Computed values

| Formula | Symmetry | Method | Remark | Result |
|---|---|---|---|---|
| δ′-Ti2N | I41/amd | DFT (PBE) | - | N(E) within ~0.2 eV of EF 0.427 states/eV per atom |
| PbGeTi2O6 | P4/mmm | DFT (PBEsol) | doubtful | average electron effective mass 0.63 m0 |